Calculated properties

Mo2Se3Te [#156], (0001) in-plane biaxial strain of +2.4%, no out-of-plane cell relaxation
functional: PBE+D2
hole effective mass mh* harmonically averaged over directions: 0.934 m_e

ZnTe [P63mc]
functional: GLLB-SC
hole effective mass mh* harmonically averaged over directions: 0.217 m_e
measured: ZnTe (phase not stated): hole mass 0.6 m_e (directional geometric average mass)

Ge3Si7 [#44], (001) in-plane biaxial strain of +1.6%, no out-of-plane cell relaxation
functional: GFN1-xTB (tight binding)
remark: doubtful: the gap is so narrow that the bands may be inverted
hole effective mass mh* harmonically averaged over directions: 0.220 m_e

Pb2BiNbO6 [Pmm2], at 6 GPa
functional: PBEsol
hole effective mass mh* harmonically averaged over directions: 0.593 m_e